Compound & Space group & Theory & Energy relative to the P-3m1 structure [meV/atom] \\
\hline
wurtzite MgTe & P63mc & PET-OMat-S+D3(BJ) (machine-learned potential) & -45.63 \\